DFT results

Within r2SCAN, substitutional Ga on the Si site at the 30° Shockley partial dislocation in silicon (space group Fd-3m) (Burgers vector 1/6⟨112⟩, line along ⟨110⟩, glide plane (111), core structure: glide set, with its core atoms paired along the line, one defect per 15.4 Å of line) (remark: this method missed its lab check) is found to have an Eb to the dislocation (Eb > 0 attractive), EF − E_VBM = 0.14 eV of 0.26 eV and an Eb to the dislocation (Eb > 0 attractive), EF − E_VBM = 0.73 eV of 0.24 eV.

Within dielectric-dependent r2SCAN hybrid on r2SCAN geometries, aluminum on the silicon sublattice at the Si core of a basal 30° Shockley partial in silicon carbide (space group P63mc) (4H polytype, Burgers vector 1/3⟨1-100⟩, line along ⟨11-20⟩, glide plane (0001), core structure: glide set, with its core atoms paired along the line, one defect per 12.3 Å of line) (remark: the same calculation in r2SCAN missed its lab check in Si) is found to have a segregation energy to the dislocation for charge state -1, sign chosen so that positive means attraction of 0.37 eV.